Simulation summary

Compound	Symmetry	Case	Functional	Remark	Result
Hf2Sn3Te10	No. 164	biaxial ε∥ = -2%, (0001) plane	MVS	-	average DOS within approximately ±0.4 eV of the Fermi level 0.146 states/eV per atom
BaLuP2O8	No. 164	biaxial ε∥ = +1%, (0001) plane	HSE06	-	V/N 16.0 A^3/atom
RbCO	No. 139	-	MACE-MPA-0 (machine-learned potential)	without LO-TO splitting	highest-frequency Γ mode without LO–TO splitting 1909 cm-1
Al7P4Sb3	No. 146	biaxial ε∥ = -1%, (11-20) plane	HSE06	-	calculated direct gap Eg,dir 2.167 eV; orientationally averaged effective hole mass (harmonic average) 0.337 mₑ; E(ε) − E(0) 2.320 meV atom⁻¹; direction-averaged in-plane stress σip (positive for tension) -1.539 GPa